Simulation summary

Within HSE06 hybrid DFT, GaTaSeCl$_{4}$ (C2) (uniaxial [100] strain of -2%) is found to have a calculated minimum vertical band gap of 2.650 eV.

Within AK13, wurtzite aluminum monophosphide (P6$_{3}$mc) (at p = 1 GPa) is found to have a calculated minimum vertical band gap of 3.622 eV. In experiments on AlP (phase not stated) at ambient pressure, the smallest direct gap is 3.62 eV (77 K).